First-principles data

With B2GP-PLYP-D3(BJ)//ωB97X-D3(BJ), we obtain for the SiF₃⁻ + SH channel of dissociative attachment to SiF₃(SH) in the gas phase (remark: not checked against measurements) a thermodynamic threshold energy at 0 K of 1.74 eV.

Calculations on F on O's site in hexagonal La2O3 (P-3m1) (charge 0, spin 1/2, on the O site with 6 La at a mean 2.73 Å, about C3v symmetry, nucleus: F with 6 La at 2.79 to 2.84 Å and 6 O at 3.08 to 3.11 Å, part of the defect, 5.04 Å from the atom with the most spin) with PBEsol on HSE06 geometries (remark: this charge is never the stable one; the defect's images may have set the spin's place) yield an atomic spin population (Voronoi partitioning) of 0.018 electrons.

Calculations on an isolated neutral Br–Kr atom pair (lowest electronic state found, relative to the separate atoms) with scalar-relativistic PBE0 (remark: not checked against measurements) yield an interaction potential at an internuclear distance of 1.3 Å of 53.50 eV, an interaction potential at an internuclear distance of 1.4 Å of 36.93 eV, an interaction potential at an internuclear distance of 1.5 Å of 25.96 eV, an interaction potential at an internuclear distance of 1.6 Å of 18.63 eV, an interaction potential at an internuclear distance of 1.8 Å of 9.301 eV and an interaction potential at an internuclear distance of 2 Å of 4.515 eV.

Calculations on an N(Si)2 dangling-bond defect near the interfaces of Si₃N₄ with the polar faces of GaN (3.4 Å into the amorphous Si3N4 from interface 2, the N face, (000-1), of GaN against Si3N4) with HISS (remark: one site in one model; the same calculation in HSE06 missed its lab check) yield a (0/-1) charge transition level above the VBM of GaN of 2.09 eV.

Calculations on an O vacancy with added H near the interface of Al2O3 on GaN(0001) (0.8 Å into the amorphous Al2O3 from interface 1, the Ga face, (0001), of GaN against Al2O3) with r2SCAN (remark: one site in one model; this method missed its lab check) yield a Ga–H bond length in charge state +1 of 1.643 Å, a ν̃_harm(Ga-H), charge state +1 of 1606 cm⁻¹, an anharmonic Ga-H stretch vibration wavenumber, q = +1 of 1569 cm⁻¹, a harmonic Ga-D bond-stretching wavenumber, charge state q = +1 of 1144 cm⁻¹ and an anharmonic Ga–D stretching-mode wavenumber (q = +1) of 1125 cm⁻¹.

Calculations on an O atom (of a hydroxyl; neighbours Ga at 1.83 Å (which has 4 O), In at 2.16 Å (6 O); H at 1.004 Å; 1.0 Å from the defect) at interstitial H (charge +1; as a hydroxyl; nearest metals Ga at 2.3 Å, Ga at 2.5 Å, Ga at 2.6 Å, In at 2.7 Å and In at 3.5 Å) in amorphous phase of In-Ga-Zn-O with 2:2:1 cation stoichiometry (1 eV broadening, energy scale calibrated to ZnO's measured peak) with r²SCAN with a full core hole (remark: not checked against measurements; a learned potential made the glass; includes a lasting rearrangement of the glass) yield a maximum cross-section σ_max of the 1st of 3 O K-edge absorption peaks of 0.78 Mb, a peak absorption cross section at the oxygen K edge (2nd peak out of 3) of 1.32 Mb and an oxygen K-edge X-ray absorption cross section at peak 3 of 3 of 0.42 Mb.

With HSE06, we obtain for Si dangling bond back-bonded to two Si and one O near the HfO₂/Si(001) interface (0.4 Å into the Si from interface 1, the upper (001) face of Si against HfO2, total charge 0, reaction: Si• + H2 → Si-H + H) (remark: one path at one site in one model; the released atom ends up bonded, not free; an end point may not be fully relaxed; more than one step, with one saddle converged; this method missed its lab check) a ΔE‡ (forward) of 0.76 eV.

With PBEsol, we obtain for polar orthorhombic ZrO₂ (Pca21) with clustered Ge dopants on 12.5% of the cation sites (stress-free, Zr28Ge4O64 cell) (remark: not checked against measurements) a unit-cell edge length a of 5.296 Å, a lattice constant b of 4.999 Å and a lattice parameter c of 5.039 Å.

With r²SCAN+rVV10, we obtain for a top Al atom (originally bonded to 3 F and 3 O) carrying 3 Cl (the surface has 3 F fewer) on fluorinated α-Al2O3(0001), with 10.2 F per nm² (in a rebuilt form of the surface, 1.37 nm² cell) (remark: a state may be metastable; the starting site has a lower form; the surface has many rebuilt forms, and lower ones may exist) a Bader charge of the Al atom of 2.54 e, a total Bader charge on the ligands of -2.44 e, a displacement of the Al atom away from the surface of -0.03 Å, a shortest Al–surface bond length of 1.83 Å and a number of remaining Al–surface bonds of 3.

Calculations on interstitial Ti in cubic Y2O3 (Ia-3) with HSE06 (remark: a lower state may be missing; this method missed its lab check on levels) yield a spectral width of the emission at T = 300 K (h⁺ capture, initial q = +2) of 0.69 eV.

Calculations on the gas-phase dissociative ionization e⁻ + SbHMe2 → SbHMe + CH3⁺ + 2 e⁻ with PBE0-D3(BJ)//ωB97X-D3(BJ) (remark: not checked against measurements) yield a thermodynamic threshold energy at 0 K of 12.40 eV.

Calculations on the band of the bend of OH bonded to Si (the highest in wavenumber of 3 such; one mode per cell) at the reacting site before the step Hf-O-H* + ZrCl4 → Hf-O-ZrCl3* + HCl (earlier: HfCl4 binds at O-H and loses Cl as HCl, then H2O replaces the grafted group's Cl with OH, releasing HCl (three times)) on SiO₂(101) (α-cristobalite, 4.9 single silanols/nm²) (1.6 nm² cell) with rev-vdW-DF2 (remark: such values missed their lab check in r2SCAN+rVV10) yield a vibrational frequency in the harmonic approximation of 1074 cm⁻¹.

With r2SCAN, we obtain for Cu (Fm-3m) (under a constant hydrostatic tension of 2 GPa, in tension along [100], other stresses relaxed, stress and strain counted from the hydrostatic state) an effective elastic modulus of the slowest sound wave at tensile strain ε = 10% of -1.5 GPa.

Calculations on Ti_4/O-TiN(111) (full O layer on the next N sites) (lowest form found, unreacted with the surface) with r²SCAN+rVV10 (remark: this method missed its lab check; rests on an intact structure that is metastable against reacting with the surface; its magnetic state differs between methods; an idealized termination) yield an energy per atom to break the cluster up completely into isolated adatoms on the surface of -0.70 eV, a binding energy of one atom to the rest of the adsorbed cluster, relative to an isolated adatom (positive if bound) of -0.99 eV, a formation energy per atom relative to the bulk metal of 0.33 eV, an average energy per atom needed to remove all atoms of the cluster from the surface to vacuum as free atoms of 4.55 eV and an E_2 + E_2 − EN (adsorbed clusters, N the total number of atoms) of -0.90 eV.

Calculations on HfCl4 adsorbed on a full inhibitor layer of (dimethylamino)dimethyl(octyl)silane (bound by SiMe2(nOct)(NMe2) → SiC11H26N* + CH3*; 1.3 per nm²), less one molecule per cell, on clean W(110) (1.48 nm² cell, gas at 10 Pa) with transition-state theory on r²SCAN+rVV10 (remark: not checked against measurements; with estimated vibrations) yield a common logarithm of the fraction of sites occupied by the intact molecule at equilibrium at 250 °C, disregarding reactions of 0.0.

Calculations on K₃Au₅Tl (Imma) (r2SCAN structure, axes a < c < b) with LAK + Boltzmann transport with a constant mean free path (remark: not checked against measurements) yield an orbital magnetoresistance with the field perpendicular to the current (three-axis average, field × mean free path = 100 T nm) of 4.6 %, an orbital magnetoresistance with the field perpendicular to the current (three-axis average, field × mean free path = 1000 T nm) of 92 %, an orbital contribution to the longitudinal magnetoresistance at Bλ = 100 T nm, averaged over x, y and z of 2.8 % and an orbital contribution to the longitudinal magnetoresistance at Bλ = 1000 T nm, averaged over x, y and z of 33 %.

With r2SCAN, we obtain for near-interface regular oxygen atom, a-Al₂O₃ on a-InGa₃Zn₂O₈ (6.3 Å into the amorphous InGa3Zn2O8 from interface 1, total charge +1, reaction: O-H → H on another O, sought towards the channel's middle) (remark: one path at one site in one model; only H's modes are counted; not checked against measurements) a ΔE_ZPE‡ (forward, H) of -0.134 eV, a zero-point energy contribution to the forward reaction barrier for deuterium of -0.095 eV, a ZPE correction to the reverse activation energy (H) of -0.127 eV, a ΔZPE of the reverse barrier with deuterium of -0.090 eV, a ΔE_ZPE (reaction, H) of -0.007 eV and a ZPE(final state) − ZPE(initial state), D isotope of -0.005 eV.

With B3LYP-D4/C-PCM with 12 explicit outer waters, we obtain for the aqueous [Pb(NH₃)₂(H₂O)₂]²⁺ ion (seesaw, singlet) a mean coordination bond length ⟨Pb–NH3⟩ of 2.457 Å, a mean Pb–O(aqua) distance of 2.572 Å, a number of H-bonds donated to outer-shell waters of 6 and a total number of HBs accepted from the outer solvating waters of 1.

With HSE06-D3(BJ)//r²SCAN+rVV10, we obtain for the reaction N2(g) → N2* (addition to dangling bonds; one N atom bonds to each site) at two top atoms that surface each other across a trough (bare Si and bare C) on 4H-SiC(112̄0) with all other sites capped by H (1.07 nm² cell) (remark: not checked against measurements; one of the step's bonds has already formed) a ΔE_ads before reaction (negative if bound) of -0.51 eV.

Calculations on the reaction Hf* + 4 F* + SiI4(g) → Hf vacancy + HfF3I(g) + SiFI3(g) at a top Hf atom (originally bonded to 5 F and 1 O) on amorphous HfO₂ with 6.7 F/nm² (1.19 nm² cell) with ωB97M-V//r²SCAN+rVV10 (remark: r2SCAN+rVV10 missed its lab check on which materials etch; one patch of a glass that a learned potential made; the surface is metastable, as it has a lower form) yield an overall reaction energy, normalized per atom removed of 4.23 eV.

Calculations on N on O's site in amorphous In-Ga-Zn oxide (In:Ga:Zn = 4:1:1) (at an O site originally bonded to Ga at 2.07 Å, In at 2.18 Å, In at 2.19 Å, In at 2.20 Å) with HISS (remark: a learned potential made the glass; not checked against measurements, and a related check on crystals missed; a single hole may be bound too weakly; one site in one model) yield a (+1/0) charge transition level below the CBM of 0.95 eV, a (0/−1) charge transition level below the CBM of 0.61 eV, a (+1/0) charge transition level above the VBM of 2.14 eV and a (0/−1) charge transition level above the VBM of 2.48 eV.

With r2SCAN, we obtain for an O atom (bonded to 4 Zn; 3.90 Å from the defect) at an O vacancy (charge +2; the missing O was bonded to 4 Zn; nearest metals Zn at 2.1 Å, Zn at 2.3 Å, Zn at 2.3 Å, Zn at 2.4 Å and Zn at 2.9 Å) in amorphous Ga-Zn oxide (Ga:Zn = 1:5) (remark: not checked against measurements; a learned potential made the glass; without the cell's charged background, about 0.2 eV higher per unit of positive charge; with the core hole its sign may differ) an initial-state O 1s core-level shift (CLS) from the mean O binding energy in the defect-free film of -0.15 eV and an O 1s binding energy shift in the initial-state approximation, relative to the same atom without the defect of -0.03 eV.

With transition-state theory on HSE06-D3(BJ)//r²SCAN+rVV10, we obtain for the reaction [C5H7O2]* + Mo(PhEt)2 → [C5H7O2]Mo(PhEt)* + PhEt (Mo(PhEt)2 = bis(ethylbenzene)molybdenum) at a full inhibitor layer of acetylacetone (enol) (bound by Hacac + NH2* → C5H7O2* + NH3; 3.4 per nm²), less one molecule per cell, on amorphous Si3N4 with 4.3 NH2 and 4.3 NH per nm² (1.16 nm² cell, gas at 10 Pa) (remark: not checked against measurements; from a constrained structure, not a true saddle; its edge-sharing tetrahedra may be unusually reactive; one patch of a glass that a learned potential made; the slab has a lower form; the top may be a constrained point on the way into the layer; with estimated vibrations) a log10 of the reaction probability per surface collision at 250 °C of -15.6.

Calculations on the Al_{Si}-Pt_{Si} associate in Si (charge 0, spin 1/2, about C1 symmetry, nucleus: Pt with 3 Si at 2.34 to 2.35 Å and 1 Al at 2.44 Å, part of the defect, 2.35 Å from the atom with the most spin) with DD-PBE0 on HSE06 geometries (remark: transition-metal guests' couplings missed their lab check; much of the isotropic part may be the PAW potential's error; the orbital term is left out, and may be large) yield a ¹⁹⁵Pt isotropic hyperfine constant of -220 MHz.

With rev-vdW-DF2, we obtain for Mo(NH)Cl₂* dissociation to MoCl₂* + NH* on β-Mo₂N(001) (Mo/N termination) (remark: this method missed its lab check) an intrinsic activation energy of the surface step, from the adsorbed reactant of 1.03 eV.

Calculations on an O atom (bonded to 3 Hf at 2.06 to 2.21 Å; 1.4 Å into the amorphous HfO2 from the interface) in a stack of amorphous HfO2 on amorphous In2O3 with HSE06 ΔSCF (remark: atoms' shifts narrowly missed their lab check; one small model of the interface; includes this model's interface dipole) yield an O 1s core-level shift with respect to the mean binding energy in the a-In₂O₃ interior of 0.20 eV.

Calculations on shear displacement of 1/2[11̄0] across the (111) slip plane in InAs (F4̄3m) (in the shuffle set, with 2×10²⁰ free holes per cm³) with PBEsol on r²SCAN geometries (remark: not checked against measurements) yield a γus (normal relaxation only) of 744 mJ/m².

Calculations on the gas-phase dissociation nOctSH → CH3CH2CH2CH2CH2CH2CH2 + CH2SH (parent molecule: 1-octanethiol) with B2GP-PLYP-D3(BJ)//ωB97X-D3(BJ) (remark: not checked against measurements) yield a bond strength (BDE, 0 K) of 3.44 eV.

With LDA, we obtain for polar Pca2₁ Hf₀.₅Zr₀.₅O₂ with cation-site fractions of 12.5% Lu and 12.5% Ta (stress-free, one quasi-random Hf12Zr12Lu4Ta4O64 cell, uniform polarization reversal through the tetragonal structure) (remark: the same calculation in r2SCAN+rVV10 missed its lab check; real films switch at far lower fields) an intrinsic coercive field from the maximum slope of the switching path, forward of 13.5 MV/cm and a theoretical intrinsic coercivity from the steepest slope of the polarization-reversal path, backward of 13.8 MV/cm.

Calculations on a Zn atom (bonded to 4 O at 1.91 to 2.23 Å) in amorphous In-Ga-Zn oxide (In:Ga:Zn = 1:1:4) (defect-free, quenched sample 4) with LAK on r²SCAN geometries (remark: such values missed their lab check; a learned potential made the glass) yield a ⁶⁷Zn NMR quadrupolar coupling parameter C_Q of 30.5 MHz.

Calculations on Al (Fm-3m) (under a constant hydrostatic tension of 2 GPa, in tension along [111], other stresses relaxed, stress and strain counted from the hydrostatic state) with RPBE (remark: past the first instability in r2SCAN) yield a true stress at 17.5% elongation of 7.52 GPa, a true stress at 20% elongation of 7.88 GPa, a true stress at 22.5% elongation of 8.12 GPa, a true stress at 25% elongation of 8.26 GPa, a true stress at 27.5% elongation of 8.30 GPa and a true stress at 30% elongation of 8.26 GPa.

With r²SCAN+rVV10//rev-vdW-DF2, we obtain for the surface reaction TiBr* + H* → Ti* + HBr* on the Al-terminated Al₃Ti(110) surface (remark: the same calculation in rev-vdW-DF2 missed its lab check; the program warned about an electronic state; a lower minimum lies just before the saddle; the saddle is mainly another motion than the bond's breaking) an Ea relative to separately adsorbed reactants of 2.55 eV.